cubic AlAs, O on the As site complexed with O on the As site (OAs–OAs), charge +2, atom: Al with 2 O at 1.89 Å and 2 As at 2.58 Å, 1.9 Å from the defect by HSE06 ΔSCF on r2SCAN geometries (remark: such values missed their lab check, which had only other elements; one k-point can split like atoms by about 0.3 eV) => Al 2p core-level binding energy shift from the defect-free crystal 2.25 eV